Simulation summary

compound  symmetry  theory  spectral width of the indefinite-permittivity range [eV]  absorptive part ε2 of the interband dielectric function averaged from 800 to 2500 nm
V₄O₉  Pnma  r2SCAN+U  0.52  2.2
YAu₆Si₂  P4/mmm  r2SCAN  0.00  38
La₂NiAgC  P4/mmm  r2SCAN  0.00  23
Mg₃ZrRh₄  R3̄m  r2SCAN  0.00  30
PdPt₁₂Sn₃  P4/mmm  r2SCAN  0.00  46
Rh3Pt2Ga3  Immm  r2SCAN  0.00  39
La2In3Al2  C2/m  r2SCAN  0.00  38
BaCuGa₆  P4/mmm  r2SCAN  0.00  38
HfNbCN  R3m  r2SCAN  0.43  16
CaMg₂Pd  Cmcm  r2SCAN  0.00  33
ScNi₄Ge₂  P4₂/mnm  r2SCAN  0.00  46
SrScIn₂  P4/mmm  r2SCAN  0.00  26